DFT results

Within HSE06 on r2SCAN geometries, a metal with a share of the trapped electrons at an O vacancy (charge 0) in a-In–Ga–Zn–O with cation ratio In:Ga:Zn = 3:1:2 (remark: such values missed their lab check, which had only other elements; a learned potential made the glass; some sites may ionize in a larger cell; some sites include a lasting rearrangement of the glass) is found to have an unsigned ¹¹⁵In QCC (C_Q), avg. of the 11 sites with In–O CN of 5 of 198 MHz. Within HSE06 on r2SCAN geometries, a metal with a share of the trapped electrons at an O vacancy holding one H (charge -1; with two electrons trapped on metals) in amorphous In-Ga-Zn oxide (In:Ga:Zn = 4:2:3) (remark: such values missed their lab check, which had only other elements; a learned potential made the glass; most sites may ionize in a larger cell; some sites include a lasting rearrangement of the glass; most sites are probably less stable than at charge +1) is found to have a mean absolute ¹¹⁵In NQCC (C_Q) for 27 sites occupied by In of 264 MHz, a minimum magnitude of the ¹¹⁵In quadrupolar coupling constant C_Q over 27 In sites of 131 MHz, a ¹¹⁵In nuclear quadrupole coupling constant C_Q (absolute value, maximum over 27 indium sites) of 478 MHz, a site-to-site variation in the absolute ¹¹⁵In quadrupole coupling constant C_Q (1σ, 27 indium sites) of 77 MHz and an unsigned ¹¹⁵In QCC (C_Q), avg. of the 9 sites with In–O CN of 3 of 290 MHz. A metal with a share of the trapped electrons at interstitial H (charge -1; with two electrons trapped on metals) in amorphous In-Ga oxide (In:Ga = 1:2) was studied in r²SCAN (remark: such values missed their lab check, which had only other elements; a learned potential made the glass; some sites may ionize in a larger cell; some sites aren't minima in HSE06; most sites include a lasting rearrangement of the glass; most sites are probably less stable than at charge +1), where its unsigned ¹¹⁵In QCC (C_Q), avg. of the 10 sites with In–O CN of 5 equals 249 MHz. The metal atom (of those within 4 Å) whose 1s level changes most at interstitial H (charge +1) in a-In–Ga–Zn–O with cation ratio In:Ga:Zn = 1:1:4 was studied in LAK on r2SCAN geometries (remark: such values missed their lab check, which had only other elements; a learned potential made the glass; most sites include a lasting rearrangement of the glass), where its mean absolute ¹¹⁵In NQCC (C_Q) for 5 sites occupied by In equals 271 MHz, its minimum magnitude of the ¹¹⁵In quadrupolar coupling constant C_Q over 5 In sites equals 216 MHz, its ¹¹⁵In nuclear quadrupole coupling constant C_Q (absolute value, maximum over 5 indium sites) equals 358 MHz and its site-to-site variation in the absolute ¹¹⁵In quadrupole coupling constant C_Q (1σ, 5 indium sites) equals 56 MHz. Within LAK on r2SCAN geometries, the metal atom (of those within 4 Å) whose 1s level changes most at an O vacancy (charge +2) in a-InGaZnO4 obtained at a quenching rate of 3 K ps⁻¹ (remark: such values missed their lab check, which had only other elements; a learned potential made the glass; some sites include a lasting rearrangement of the glass) is found to have an unsigned ¹¹⁵In QCC (C_Q), avg. of the 3 sites with In–O CN of 6 of 226 MHz. Within HSE06 on r2SCAN geometries, the nearest metal to an H on metal at an O vacancy holding one H (charge -1; with two electrons trapped on metals) in a-In–Ga–Zn–O with cation ratio In:Ga:Zn = 5:1:6 (remark: such values missed their lab check, which had only other elements; a learned potential made the glass; most sites may ionize in a larger cell; some sites include a lasting rearrangement of the glass; most sites are probably less stable than at charge +1) is found to have a mean absolute ¹¹⁵In NQCC (C_Q) for 8 sites occupied by In of 261 MHz, a minimum magnitude of the ¹¹⁵In quadrupolar coupling constant C_Q over 8 In sites of 130 MHz, a ¹¹⁵In nuclear quadrupole coupling constant C_Q (absolute value, maximum over 8 indium sites) of 361 MHz and a site-to-site variation in the absolute ¹¹⁵In quadrupole coupling constant C_Q (1σ, 8 indium sites) of 86 MHz. Within HSE06 on r2SCAN geometries, the nearest metal to an H on metal at an O vacancy holding one H (charge +1) in a-In–Ga–Zn–O with cation ratio In:Ga:Zn = 3:1:1 (remark: such values missed their lab check, which had only other elements; a learned potential made the glass; some sites include a lasting rearrangement of the glass) is found to have a mean absolute ¹¹⁵In NQCC (C_Q) for 10 sites occupied by In of 211 MHz, a minimum magnitude of the ¹¹⁵In quadrupolar coupling constant C_Q over 10 In sites of 79 MHz, a ¹¹⁵In nuclear quadrupole coupling constant C_Q (absolute value, maximum over 10 indium sites) of 377 MHz, a site-to-site variation in the absolute ¹¹⁵In quadrupole coupling constant C_Q (1σ, 10 indium sites) of 101 MHz, a magnitude of the ¹¹⁵In quadrupole coupling constant C_Q (e²qQ/h), mean of 6 sites bonded to 4 O and 1 H of 222 MHz and a magnitude of the ¹¹⁵In quadrupole coupling constant C_Q (e²qQ/h), mean of 4 sites bonded to 5 O and 1 H of 194 MHz. Within r²SCAN, a metal with a share of the trapped electrons at an O vacancy (charge 0) in a-In–Ga–Zn–O with cation ratio In:Ga:Zn = 1:4:1 (remark: such values missed their lab check, which had only other elements; a learned potential made the glass; some sites may ionize in a larger cell; some sites include a lasting rearrangement of the glass) is found to have a mean absolute ¹¹⁵In NQCC (C_Q) for 10 sites occupied by In of 263 MHz, a minimum magnitude of the ¹¹⁵In quadrupolar coupling constant C_Q over 10 In sites of 93 MHz, a ¹¹⁵In nuclear quadrupole coupling constant C_Q (absolute value, maximum over 10 indium sites) of 483 MHz and a site-to-site variation in the absolute ¹¹⁵In quadrupole coupling constant C_Q (1σ, 10 indium sites) of 125 MHz.